Calculated properties

| crystal | space group | theory | result |
|---|---|---|---|
| orthorhombic Ti₃CrIr₂ | Cmmm, No. 65 | DFT (r2SCAN) | resistivity times mean free path along worst axis 33.2 ×10⁻¹⁶ Ω m² |
| orthorhombic Fr₂Cu₂VTe₄ | C222, No. 21 | r2SCAN+rVV10 | resistivity times mean free path along worst axis 903 ×10⁻¹⁶ Ω m²; spin polarisation of current 100 % |
| tetragonal Zr₂RhZn₂In₆ | P4/mmm, No. 123 | DFT (r2SCAN) | resistivity times mean free path along worst axis 23.2 ×10⁻¹⁶ Ω m² |
| Sc3Mo2Si3 | P63/mcm | DFT (r2SCAN) | resistivity times mean free path along worst axis 40.0 ×10⁻¹⁶ Ω m² |
| Ca3Ga4Al4 | Immm | DFT (r2SCAN) | resistivity times mean free path along worst axis 44.1 ×10⁻¹⁶ Ω m² |
| Ca2MgIn2 | P4/mbm | DFT (r2SCAN) | resistivity times mean free path along worst axis 18.1 ×10⁻¹⁶ Ω m² |
| Mg4Ag5Ga2 | C2/m | DFT (r2SCAN) | resistivity times mean free path along worst axis 14.8 ×10⁻¹⁶ Ω m² |
| orthorhombic V₂Ru₅Si | Pbam, No. 55 | DFT (r2SCAN) | resistivity times mean free path along worst axis 28.9 ×10⁻¹⁶ Ω m² |
| monoclinic Ca₃Au₃Ga₈ | C2/m, No. 12 | DFT (r2SCAN) | resistivity times mean free path along worst axis 27.8 ×10⁻¹⁶ Ω m² |
| tetragonal HfMo₂ | I4/mmm, No. 139 | DFT (r2SCAN) | resistivity times mean free path along worst axis 19.1 ×10⁻¹⁶ Ω m² |
| hexagonal Mg₅Ag | P-62m, No. 189 | DFT (r2SCAN) | resistivity times mean free path along worst axis 16.8 ×10⁻¹⁶ Ω m² |
| hexagonal SrIr | P6₃/mmc, No. 194 | r2SCAN+rVV10 | resistivity times mean free path along worst axis 217 ×10⁻¹⁶ Ω m² |
| tetragonal Y₂ScRh₅Si₂ | P4/mbm, No. 127 | DFT (r2SCAN) | resistivity times mean free path along worst axis 98.0 ×10⁻¹⁶ Ω m² |
| monoclinic Ca₂RhTiO₆ | P2₁/c, No. 14 | DFT (r2SCAN) | resistivity times mean free path along worst axis 40.8 ×10⁻¹⁶ Ω m²; spin polarisation of current -100 % |
| Fe4CoSiB2 | I4/mcm | DFT (r2SCAN) | resistivity times mean free path along worst axis 13.0 ×10⁻¹⁶ Ω m²; spin polarisation of current 56 % |
| orthorhombic Rh₇Ir₅ | Cmmm, No. 65 | DFT (r2SCAN) | resistivity times mean free path along worst axis 4.73 ×10⁻¹⁶ Ω m² |